formula	space group	method	result
tetragonal AlNi9Sb2	P4/mmm, tetragonal	r2SCAN	resistivity times mean free path along worst axis 39.5 ×10⁻¹⁶ Ω m²
monoclinic LuO3Y	C2, monoclinic	r2SCAN	mean electron effective mass 0.51 electron masses
monoclinic O8P2RaV	C2/m, monoclinic	HSE06	sizes of the largest moments within atomic spheres (V) 0.79 μB
monoclinic C14H42CdN4O16	C2, monoclinic	r²SCAN+rVV10	electrons per atom (filled shells, N 2p) 3.9; band centre from the valence band top (filled shells, N 2p) -4.87 eV; electrons per atom (filled shells, H 1s) 0.5; band centre from the valence band top (filled shells, H 1s) -5.68 eV; electrons per atom (filled shells, Cd 4d) 10; band centre from the valence band top (filled shells, Cd 4d) -5.87 eV
trigonal CsCuH6Pt	P312, trigonal	r²SCAN shifted to the HSE06 gap	refractive index at long wavelengths 2.12; electronic permittivity 4.48; refractive index at 589 nm 2.30; birefringence at long wavelengths 0.337; birefringence at 589 nm 0.517; onset of direct absorption at 1 per μm 2.81 eV
fergusonite lanthanum orthoniobate	-	r²SCAN shifted to the HSE06 gap	onset of direct absorption at 1 per μm 5.46 eV; theoretical onset above band gap 0.09 eV; onset of direct absorption at 10 per μm 5.73 eV; direct absorption at 589 nm 0.00 per μm; efficiency of an ideal solar cell 0.5 μm thick by direct absorption 0.0 %
Fr2Se2O5	Cm	r²SCAN+SOC	valence spin splitting 13 meV; valence spin splitting coefficient α 0.11 eV Å; conduction spin splitting 8 meV; conduction spin splitting coefficient α 0.05 eV Å
hexagonal Al5Ba3SnSr2	P-6m2, hexagonal	r2SCAN	plasma frequency 2.37 eV; rms Fermi velocity 4.02 ×10⁵ m/s; resistivity times mean free path 38.3 ×10⁻¹⁶ Ω m²; lowest plasma frequency 2.09 eV; highest plasma frequency 2.85 eV; resistivity times mean free path along best axis 26.9 ×10⁻¹⁶ Ω m²
rhombohedral Br8Cd3Sr	R-3m, rhombohedral	r²SCAN+rVV10	mean Bader basin volume (Sr) 18.6 Å³; mean Bader basin volume (Cd) 17.3 Å³; mean Bader basin volume (Br) 36.8 Å³
tetragonal Al4Ba2CuGa3	P-4m2, tetragonal	r2SCAN	reflectance (450 nm) 58 %; reflectance (550 nm) 56 %; reflectance (633 nm) 56 %; reflectance (650 nm) 56 %
orthorhombic GdIn3Pd3Y2	Amm2, orthorhombic	r2SCAN	magnetisation 0.45 T; spin polarisation at Fermi level -5 %
monoclinic Ge2Pt2Sn	C2/m, monoclinic	r2SCAN	volume 19.0 Å³ per atom